MACE-MPA-0 (machine-learned potential) run on KRb3Ag4Se4 in I4mm, +5.4% shear strain between [001] and [110] (remark: without LO-TO splitting) finished: top optical phonon = 130 cm⁻¹
DFT (LDA) run on AsSeBr in P2_1/m finished: theoretical band gap = 0.92 eV